| Compound | System | Theory | Remark | Reacting Zr-N distance at the transition state [angstrom] | Reacting N-Cu distance at the transition state [angstrom] |
|---|---|---|---|---|---|
| clean Cu(111) surface | reaction Zr(NMe2)4 → Zr(NMe2)3* + NMe2* (Zr(NMe2)4 = tetrakis(dimethylamido)zirconium) at a full inhibitor layer of butanethiol (bound by BuSH → C4H9S* + ½ H2; 6.1 per nm²), less one molecule per cell,, 1.48 nm² supercell | r2SCAN+rVV10 | a surface atom is drawn up, over an unknown barrier; an unconfirmed saddle | 3.54 | 2.01 |